Q: What does r2SCAN give for calcium titanium nitride (CaTi$_{3}$N$_{4}$) (R$\bar{3}$m, rhombohedral)?
A: The formation energy per atom is -1.79 eV/atom.

Task: estimate the a learned potential, which relaxed it where DFT didn't result for calcium nickel germanide (Ca$_{3}$NiGe) (C2/m, monoclinic).
Answer: MLIP equilibrium volume V$_{0}$ 26.43 Å³ per atom, MLFF formation energy at the MLFF-optimized geometry -0.350 eV/atom and MLIP E$_{hull}$ (MLIP-relaxed structure) 83 meV atom⁻¹

Task: estimate the G₀W₀@r2SCAN result for SbTeI (R3m) (start: r²SCAN).
Answer: lowest direct QP gap from one-shot GW starting from r2SCAN 1.30 eV and E$_{g}$,dir − E$_{g}$ (G0W0 on r2SCAN) 0.03 eV

Q: What does r2SCAN+rVV10 give for RbMnAs (P4/nmm)?
A: The D$_{calc}$ is 4.58 g/cc, the energy above the convex hull of competing phases is -153 meV atom⁻¹ and the cohesive energy E$_{c}$ is 3.11 eV/atom.

Task: estimate the r2SCAN result for sodium silver tin oxide (Na$_{3}$AgSn$_{2}$O$_{6}$) (C2/m, monoclinic).
Answer: D$_{calc}$ 5.68 g/cc, energy above the convex hull of competing phases 40 meV atom⁻¹ and cohesive energy E$_{c}$ 4.13 eV/atom

Task: estimate the r2SCAN+rVV10 result for barium selenite (BaSeO$_{3}$) (P2$_{1}$/m, monoclinic).
Answer: highest zone-centre vibrational wavenumber excluding the longitudinal-optical (LO) shift 805 cm⁻¹, dominant Raman peak position (700–1400 cm⁻¹ window) 805 cm⁻¹, scattering efficiency S of the strongest band at Raman shifts from 700 to 1400 cm⁻¹ 219.7 10⁻⁹ per cm and steradian, total Raman scattering efficiency in the 700–1400 cm⁻¹ range (excluding LO modes) 367.2 10⁻⁹ per cm and steradian and area of the dominant Raman band in the 700–1400 cm⁻¹ window normalised to the whole-spectrum area 39 %

Task: estimate the r2SCAN result for AlW$_{2}$Sc$_{2}$C$_{2}$N (R$\bar{3}$m, rhombohedral).
Answer: total magnetic moment per atom 0.00 μB/atom

Task: estimate the r2SCAN result for BaN$_{3}$F (P4/nmm, tetragonal).
Answer: highest zone-centre vibrational wavenumber excluding the longitudinal-optical (LO) shift 2200 cm⁻¹, dominant Raman peak position (120–400 cm⁻¹ window) 202 cm⁻¹, scattering efficiency S of the strongest band at Raman shifts from 120 to 400 cm⁻¹ 132.1 10⁻⁹ per cm and steradian, total Raman scattering efficiency in the 120–400 cm⁻¹ range (excluding LO modes) 169.8 10⁻⁹ per cm and steradian and area of the dominant Raman band in the 120–400 cm⁻¹ window normalised to the whole-spectrum area 21 %